RhSF (space group #156), sulfur interstitial, in the growth that favours it most; r2SCAN+rVV10 with HSE06 band edges (remark: further charges may be stable); ΔH_f (E_F = E_VBM + E_g/2) 2.55 eV
mercury beryllium telluride HgBeTe2 (space group #122), tellurium on the mercury site, in the growth that favours it most; r2SCAN+rVV10 with HSE06 band edges; ΔH_f (E_F = E_VBM + E_g/2) 1.55 eV
Sr2YSbO6 (space group P21/c), Mg on Y's site, in the growth that favours it most; r2SCAN with HSE06 band edges; ΔH_f (E_F = E_VBM + E_g/2) -0.58 eV
Li8N2Se (space group #109), missing selenium atom, in the growth that favours it most; r2SCAN with HSE06 band edges (remark: further charges may be stable); ΔH_f (E_F = E_VBM + E_g/2) 0.47 eV